Computed values

formula	space group	case	method	result
Ge3 N8 Si3	Pm	-	DFT-LDA	harmonic average of the effective mass of holes over crystal directions 1.136 mₑ
PbZnO2	P4/nmm	+1% biaxial strain in the (001) plane	DFT (PBEsol)	strain-induced change in total energy 2.079 meV/atom; average in-plane normal stress (+ tensile, − compressive) 2.007 GPa
Cl6 Mg2 Zn1	C2/m	(001) plane strained biaxially by +2%	PBE+D3(BJ)	computed direct gap E$_{g}$,dir 4.529 eV
Ba2 Bi1 N6 Pb1	C2/m	lattice parameters set to Ba$_{2}$BiPbO$_{6}$ values	DFT (PBE)	density of electronic states g(E) within roughly 0.2 eV on either side of the Fermi level 1.198 states/eV per atom